First-principles data

With HSE06 hybrid DFT, we obtain for interstitial O complexed with a W-for-Hf substitution in baddeleyite-type hafnium(IV) oxide (ground-state structure at each charge state q) (remark: the supercell may bias an open shell's anisotropy; not checked against measurements) a shift of the defect formation energy on -1.5% hydrostatic volume change, q = -1, Fermi level pinned at the valence band maximum of -58 meV, a shift of the defect formation energy on +1.5% hydrostatic volume change, q = -1, Fermi level pinned at the valence band maximum of 87 meV, a change in defect formation energy at -2% biaxial strain in the (001) plane for charge state -1, with the Fermi level at the VBM of -201 meV, a change in defect formation energy at +2% biaxial strain in the (001) plane for charge state -1, with the Fermi level at the VBM of 246 meV, a formation energy change ΔE_form at the VBM for defect charge -1 (uniaxial stress ∥ [100], -1% strain) of -64 meV and a formation energy change ΔE_form at the VBM for defect charge -1 (uniaxial stress ∥ [100], +1% strain) of 74 meV.
With HSE06 hybrid DFT, we obtain for H in an interstitial position complexed with a B-for-C substitution in 3C-carborundum (F-43m) (ground-state structure at each charge state q) (remark: not checked against measurements) a change in defect formation energy at -1.5% volumetric strain under hydrostatic deformation, charge state 0 of 137 meV, a change in defect formation energy at +1.5% volumetric strain under hydrostatic deformation, charge state 0 of -135 meV, a formation energy relative to the unstrained crystal at -2% biaxial strain in the (001) plane, most stable orientation, defect charge 0 of 189 meV, a formation energy relative to the unstrained crystal at +2% biaxial strain in the (001) plane, most stable orientation, defect charge 0 of -331 meV, a ΔE_form (-1% strain, uniaxial stress ∥ [110], q = 0, most stable orientation) of 50 meV and a ΔE_form (+1% strain, uniaxial stress ∥ [110], q = 0, most stable orientation) of -99 meV.
With HSE06 hybrid DFT, we obtain for C in an interstitial position complexed with a substitutional Al impurity in elemental silicon (ground-state structure at each charge state q) a change in defect formation energy at -1.5% volumetric strain under hydrostatic deformation, charge state 0 of 105 meV, a change in defect formation energy at +1.5% volumetric strain under hydrostatic deformation, charge state 0 of -104 meV, a formation energy relative to the unstrained crystal at -2% biaxial strain in the (001) plane, most stable orientation, defect charge 0 of -130 meV, a formation energy relative to the unstrained crystal at +2% biaxial strain in the (001) plane, most stable orientation, defect charge 0 of -338 meV, a ΔE_form (-1% strain, uniaxial stress ∥ [110], q = 0, most stable orientation) of -104 meV and a ΔE_form (+1% strain, uniaxial stress ∥ [110], q = 0, most stable orientation) of -80 meV.